r2SCAN gives Cr3Fe (space group P2/m) an enthalpy of formation of 0.2 eV/atom.

r2SCAN+U predicts that Mn4SiO7 (space group P63) has an enthalpy of formation of -2.3 eV/atom.

r2SCAN gives trigonal Co$_3$La$_7$Y (space group P3m1) an enthalpy of formation of 0.0 eV/atom.

r2SCAN+U predicts that monoclinic Cs$_2$F$_{12}$Fe$_3$Zn (space group C2/m) has an enthalpy of formation of -2.8 eV/atom.